DFT results

AsH3 adsorbed on bare RuAl(110), coverage 1.00 per nm², intact by rev-vdW-DF2 (remark: at best metastable, as a reacted form is lower in r2SCAN+rVV10) => shortest As(adsorbate)-Ru(surface) bond length 2.44 Å